1. InGaZnO₄ in a low-density amorphous state at 4.75 g/cm³, In atom (neighbours O at 2.03, 2.07, 2.11, 2.23 and 2.40 Å; nearest metal Ga at 3.02 Å), defect-free, melt-quenched sample 1: r²SCAN (remark: not checked against measurements; a learned potential made the glass) initial-state In 1s core-level shift (CLS) from the mean In binding energy in the defect-free film 0.02 eV
2. AlN with 8.33% cation-site Lu doping in the layered-hexagonal (h-BN-type) phase, layers held planar, wz (0001) in-plane lattice, ε∥ = +1%, 1 SQS, Al₄₄Lu₄N₄₈: PBEsol (remark: the same calculation in HSE06 missed its lab check) calculated VBM–CBM gap (counting any defect levels) 2.78 eV
3. bare Mo(110), bis(ethylbenzene)molybdenum adsorbed on a full inhibitor layer of pyridine (bound by pyridine → C5H4N* + ½ H2; 4.6 per nm²), 1.54 nm² cell, gas at 10 Pa: transition-state theory on r²SCAN+rVV10 (remark: not checked against measurements; a structure isn't fully relaxed; with estimated vibrations) log10 of the equilibrium fractional coverage by the intact molecule at 250 °C, ignoring reactions -7.7
4. amorphous HfO₂ bearing 6.7 OH groups per square nanometer, C atom (bonded to 2 N, and to Hf of the surface) of intact adsorbed 1,3-dimethylimidazol-2-ylidene, adsorbate coverage of 0.84 per nm²: HSE06 ΔSCF on r²SCAN+rVV10 geometries (remark: its lab check passed, but had no case like this; one small patch, and a learned potential made the glass) C 1s core-electron binding energy (CEBE) from the adsorbate-free substrate's vacuum level on a scale anchored to one measured line 290.47 eV
5. an isolated pair of neutral Mg and Hf atoms, lowest electronic state found, head-on collision, by centre-of-mass energy: scalar-relativistic LDA (remark: not checked against measurements) distance of closest approach at 300 eV 0.752 Å, distance of closest approach at 1000 eV 0.535 Å, distance of closest approach at 3000 eV 0.369 Å
6. a-InGaZnO (In:Ga:Zn = 1:2:1), In atom (neighbours O at 2.11, 2.11, 2.13 and 2.17 Å; H at 1.88 Å; nearest metal Ga at 3.06 Å; 1.88 Å from the defect) at an O vacancy holding one H (charge +1; as H on metal; the missing O was bonded to 2 In and 1 Ga; nearest metals In at 2.0 Å, In at 2.1 Å, Ga at 3.0 Å, In at 3.3 Å and Zn at 3.3 Å): HSE06 on r²SCAN geometries (remark: such values missed their lab check, which had only other elements; a learned potential made the glass) ¹¹⁵In C_Q 176 MHz, electric field gradient asymmetry parameter 0.67
7. Mn solute at the Σ5(310)[001] STGB in fcc Rh, solute coverage of one atom per 0.91 nm²: RPBE (remark: only its sign in r2SCAN was checked against measurements) Rice-Wang change in cleavage work per impurity atom (negative when embrittling), impurity at its minimum-energy site on either cleaved surface -0.23 eV
8. atomic H adsorbed on fluorinated α-Al2O3(0001), with 5.1 terminal F and 5.1 bridging F per nm², 0.73 adsorbates per nm²: ωB97M-V//r²SCAN+rVV10 (remark: not checked against measurements) energy of adsorption, negative when adsorption is favorable 0.06 eV, adsorption energy E_ads, with ½ E(H₂) as the adsorbate reference 2.42 eV
9. gas-phase reaction Hf(nPr)Cl3 → HfHCl3 + propene: r²SCAN-D4//PBE0-D3(BJ) (remark: not checked against measurements; the saddle lies below the separated products) ΔH‡_298K for a single step 111.9 kJ mol⁻¹
10. HfAu3 (Pmmn), r2SCAN structure, axes a < c < b: PBEsol ⟨vF⟩ 6.20 ×10⁵ m/s
11. gaseous Zr(SiMe3)Cl3⁻, doublet, anion of: trichloro(trimethylsilyl)zirconium: ωB97X-D3(BJ) zero point energy (ZPE) 3.102 eV
12. N(CH₃)₃ on Al-terminated θ-CuAl₂(001): RPBE//rev-vdW-DF2 (remark: the same calculation in rev-vdW-DF2 missed its lab check) Ead (negative = bound) -0.21 eV, reaction energy to form it from the gases CH₄, NH₃ and H₂ 2.95 eV
13. ytterbium-doped wurtzite GaN (33.3% of cation sites), unstressed, one Ga₃₂Yb₁₆N₄₈ SQS, +P to −P along the lowest unconstrained path located, 48 f.u. switched: PBEsol (remark: not checked against measurements) activation barrier for ferroelectric switching 62.6 meV per formula unit
14. molybdenum monophosphide (P6̄m2, No. 187): PBEsol on rescaled r²SCAN geometries (remark: not checked against measurements) ballistic conductance per cross-sectional area of the bulk crystal for [112̄0] transport at 300 K 0.628 ×10¹⁵ S/m²
15. the first transition state in the aqueous cleavage of the Ti-N bond of TiF3-NH2 (a cluster model of the oxidised surface of a nitride of Ti) by HF with H3O⁺, 3 further explicit waters, etchant at 1 mol/L, its parts already together, a path on which the metal first binds the new group; at this point: Ti-F forms and H transfer: ωB97M-V/SMD//B3LYP-D4 WBI(Ti–N_leaving) 0.41, IAO net charge q(Ti) of the central atom 1.62 e, intrinsic atomic orbital (IAO) charge of the departing nitrogen -0.78 e, forming-bond Ti–F Wiberg index 0.05
16. the aqueous cleavage of the Si-Ge bond of SiHF2-GeH3 (a cluster model of SiGe) by F⁻, 3 further explicit waters, etchant at 1 mol/L, associative path: ωB97M-V/C-PCM//B3LYP-D4 (remark: this method missed its lab check; the change with temperature is unreliable; ωB97M-V's barriers for Ge and SiGe are far above those from measured etch rates) log10 of the Eyring rate constant per bond (s⁻¹) at 80 °C and 1 M etchant 6.1
17. the aqueous reaction H3PO4 + Si(OH)3(NHSiF3) → SiF3(NH2) + Si(OH)3(OP(O)(OH)2), undissociated molecules at 1 mol/L in pure water, no explicit solvent: DLPNO-CCSD(T)/CBS//B3LYP-D4 plus ωB97M-V/SMD solvation (remark: checked against only a few measurements) change in Gibbs energy on reaction at 25 °C -38.3 kJ mol⁻¹
18. wurtzite zinc monoxide (P6₃mc, No. 186), F_O-V_Zn associate, charge 0, spin 1/2, about C1 symmetry, nucleus: O with 4 Zn at 1.96 to 1.99 Å, 3.02 Å from the atom with the most spin: HSE06 smallest-magnitude principal value of the ¹⁷O hyperfine tensor 1.85 MHz, ¹⁷O principal hyperfine coupling constant (middle by magnitude) 1.93 MHz, largest-magnitude principal value of the ¹⁷O hyperfine tensor -14.4 MHz, core spin-polarisation contribution to A_iso(¹⁷O) 4.49 MHz
19. AlN(0001), with three F for every four top Al atoms, etch step *AlF2 + HF(g) → *AlF2-F + H (on 1 N) (HF splitting its H-F bond), 1.00 nm² cell: rev-vdW-DF2//r²SCAN+rVV10 (remark: not checked against measurements; other bonds change too; the polar slab has an unscreened field; the product isn't quite the equation's) reverse activation energy 0.70 eV
20. Si₀.₅Ge₀.₅(001)-2×1 with co-adsorbed H on surrounding sites, reaction Cl* + H* → HCl(g) (recombinative desorption) at neighbouring atoms of two dimers in one row (Si-Cl and Si-H), slab model with a 2.46 nm² lateral cell: r²SCAN+rVV10 (remark: not checked against measurements; one random arrangement of the alloy) reaction energy including product desorption 3.19 eV, reaction energy to the adsorbed products, before desorption 2.94 eV, desorption energy of the gaseous product 0.26 eV
21. IrF₆ on Ir(211): rev-vdW-DF2 (remark: some starts fell apart, so it may be short-lived) ΔZPE of adsorption -0.01 eV, adsorbate net charge from Bader charge analysis -1.29 e, Δφ on adsorption at 1.09 nm² per adsorbate 1.62 eV, highest harmonic vibrational frequency of the adsorbate 642 cm-1
22. aqueous-phase scission of the boron–oxygen bond in B(OH)₂-OB(OH)₂ (a molecular model for B₂O₃) by the F⁻ ion, 3 additional explicit water molecules, 1 M etchant, associative mechanism: ωB97M-V/SMD//B3LYP-D4 (remark: this method missed its lab check) relative electronic energy of the pre-reactive complex (separated reactants set to zero) -58.0 kJ mol⁻¹, relative electronic energy of TS1 (B–F bond forming, separated reactants = 0) -35.3 kJ mol⁻¹, electronic energy of the adduct intermediate relative to the separated reactants -69.8 kJ mol⁻¹, electronic energy of TS2 (B-O bond cleavage) relative to the separated reactants 1.6 kJ mol⁻¹, electronic energy of the post-reactive complex measured from the reactants at infinite separation -68.4 kJ mol⁻¹
23. polar o-HfO₂ co-doped on the cation sublattice with Gd (12.5%) and Ta (12.5%), no applied stress, one SQS realization with cell contents Hf₂₄Gd₄Ta₄O₆₄: r²SCAN mean static relative permittivity at constant strain 24.1, εa at fixed strain (static, long axis) 20.8, static dielectric constant along b at fixed strain 26.7, polar-axis (c) static dielectric constant, strain-clamped 24.9
24. bare ruthenium(0001), reaction HfCpCl3 → C5H4Cl3Hf* + H* (by C-H scission; HfCpCl3 = trichloro(cyclopentadienyl)hafnium) at a full inhibitor layer of bis(dimethylamino)dimethylsilane (bound by SiMe2(NMe2)2 → SiC6H17N2* + ½ H2; 1.9 per nm²), 1.57 nm² of surface per supercell: r²SCAN+rVV10 (remark: not checked against measurements; the inhibitors move aside, over an unknown barrier) transition-state energy referenced to the reactants at infinite separation 0.50 eV, activation barrier from the adsorbed state 1.10 eV, transition-state destabilization by the inhibitor (positive if raised), inhibited minus uninhibited surface at their respective best sites 3.02 eV, energy of the adsorbed products relative to the separated reactants -0.84 eV